| Compound | Symmetry | experiment | Method | Result |
|---|---|---|---|---|
| Y4Ga3Al | Pmm2 | - | r2SCAN meta-GGA | Drude plasma frequency 2.83 eV; √⟨v_F²⟩ 3.65 ×10⁵ m/s; electrical resistivity times electron MFP 24.1 ×10⁻¹⁶ Ω m²; minimum plasma frequency 2.18 eV; maximum plasma frequency 3.30 eV; resistivity scaling figure of merit ρλ for the best axis 17.7 ×10⁻¹⁶ Ω m² |
| tetragonal Sm4Si2O7Se3 | No. 141 | - | r2SCAN meta-GGA | 4p orbital population per Se atom (occupied states) 4.7; normalized first moment of the occupied Se 4p projected density of states about the VBM -1.69 eV |
| rhombohedral Ga3Co4Mg | No. 166 | - | r2SCAN meta-GGA | G-modulus 93.0 GPa; Young modulus 226 GPa; Poisson's ratio ν 0.22; D_calc 8.05 g/cm³; bulk modulus −V(∂P/∂V) 133 GPa; elastic anisotropy index Aᵁ 0.37 |
| ZrBr2 | P-1 | ZrBr2 (trigonal): formation enthalpy -404.6 kJ/mol, or -1.398 eV/atom (298 K) | r2SCAN+rVV10 | enthalpy of formation -1.46 eV/atom |